Calculated properties

We ran rev-vdW-DF2 on the reaction 1/2 [RhCl(CO)2]2(g) + 1/2 [AlCl3]2(g) + 2 H2(g) → RhAl(s) + 2 CO(g) + 4 HCl(g) (remark: this method missed its lab check, putting depositions too far uphill) and found that its reaction free energy at 300 °C with each gas at 1 bar is 0.57 eV and its reaction free energy at 400 °C with each gas at 1 bar is 0.15 eV.
We ran optB88-vdW//rev-vdW-DF2 on the overall reaction Mo(C₆H₆)₂ (g) + 2SiHCl₃ (g) + 2H₂ (g) → MoSi₂ (s) + 2C₆H₆ (g) + 6HCl (g) (remark: this method missed its lab check, putting depositions too far uphill) and found that its reaction free energy at 200 °C with each gas at 1 bar is -0.01 eV.
We ran r2SCAN+rVV10//rev-vdW-DF2 on the reaction 1/2 [RhCl(CO)2]2(g) + 1/6 (CH3)2NNH2(g) → Rh(s) + 1/3 HCN(g) + 2 CO(g) + HCl(g) (remark: this method missed its lab check, putting depositions too far uphill) and found that its reaction free energy at 200 °C with each gas at 1 bar is 0.35 eV, its reaction free energy at 300 °C with each gas at 1 bar is -0.02 eV and its reaction free energy at 400 °C with each gas at 1 bar is -0.39 eV.